First-principles data

Within PBEsol on HSE06 geometries, the H–F complex (H_i–F_O) in cubic O3Y2 (charge -1, spin 1/2, about C1 symmetry, nucleus: Y with 6 O at 2.25 to 2.37 Å, 3.74 Å from the atom with the most spin) (remark: hardly checked against measurements for such a metal; the orbital term is left out, and may be large; the isotropic part lacks core polarization) is found to have a ⁸⁹Y Fermi contact coupling a_iso of -22.9 MHz and a ⁸⁹Y dipolar hyperfine coupling constant T (A∥ = A_iso + 2T) of -2.52 MHz.